- cubic ordered Sr0.75Ca0.25Cl2 [Pm-3m, No. 221]: DFT (PBEsol) mean electronic dielectric constant ε∞ 3.069, direction-averaged lattice contribution to the thermal conductivity at room temperature 1.606 W m-1 K-1, orientation-averaged phonon thermal conductivity at room temperature for isotopically pure material 1.611 W m-1 K-1, static refractive index n(0) averaged over directions 1.752, signed birefringence (nε − nω) 0.000
- trigonal Cl6LiRbSn [P312, No. 149], at 4 GPa: BLYP mean electronic dielectric constant ε∞ 2.992, static refractive index n(0) averaged over directions 1.730, signed birefringence (nε − nω) -0.056
- cubic BaO3Zr: r²SCAN+D3(BJ)-ATM mean electronic dielectric constant ε∞ 4.484, static refractive index n(0) averaged over directions 2.118, signed birefringence (nε − nω) 0.000 [observed: electronic permittivity = 4]
- cubic FH4P [P-43m, No. 215]: DFT (PBEsol) mean electronic dielectric constant ε∞ 3.408, static refractive index n(0) averaged over directions 1.846, signed birefringence (nε − nω) 0.000
- rhombohedral Ba2LaSe6Ta [R-3, No. 148]: r²SCAN+D3(BJ)-ATM (remark: doubtful) mean electronic dielectric constant ε∞ 8.860, static refractive index n(0) averaged over directions 2.977
- monoclinic CdO6Sr2Zn3 [C2, No. 5]: DFT (PBEsol) (remark: doubtful) mean electronic dielectric constant ε∞ 4.894, static refractive index n(0) averaged over directions 2.212
- Mg2Zn3STe4 [R3m], +1.5% biaxial strain in the (11-20) plane, other dimensions held: DFT (PBEsol) (remark: doubtful) mean electronic dielectric constant ε∞ 7.362, static refractive index n(0) averaged over directions 2.713
- monoclinic NOTa [C2/m, No. 12]: AK13 mean electronic dielectric constant ε∞ 6.593, static refractive index n(0) averaged over directions 2.568
- rhombohedral Ba3O9W2 [R-3m, No. 166]: DFT (r2SCAN) mean electronic dielectric constant ε∞ 4.491, static refractive index n(0) averaged over directions 2.119, signed birefringence (nε − nω) -0.133
- BeAl2Se4 [I-4]: DFT (r2SCAN) mean electronic dielectric constant ε∞ 5.533, static refractive index n(0) averaged over directions 2.352, signed birefringence (nε − nω) 0.008
- monoclinic Se7Si2Y2 [C2/m, No. 12]: DFT (PBEsol) (remark: doubtful) mean electronic dielectric constant ε∞ 8.734, static refractive index n(0) averaged over directions 2.955
- orthorhombic ordered Sn0.25Ge0.75C [Amm2, No. 38]: DFT (PBEsol) mean electronic dielectric constant ε∞ 8.350, static refractive index n(0) averaged over directions 2.890
- orthorhombic AgBaS2SeY [Cmcm, No. 63]: DFT (PBEsol) mean electronic dielectric constant ε∞ 6.942, static refractive index n(0) averaged over directions 2.635
- α-O7V2Zn2 [C2/c, No. 15]: r²SCAN+D3(BJ) mean electronic dielectric constant ε∞ 4.148, static refractive index n(0) averaged over directions 2.037
- orthorhombic AlAs3Ga3P [Pmm2, No. 25], +1.5% uniaxial strain along [010], other dimensions held: r²SCAN+D3(BJ) (remark: doubtful) mean electronic dielectric constant ε∞ 10.28, static refractive index n(0) averaged over directions 3.206
- Ba2BiSbO2Te3 [Cm]: DFT (PBEsol) (remark: doubtful) mean electronic dielectric constant ε∞ 13.34, static refractive index n(0) averaged over directions 3.652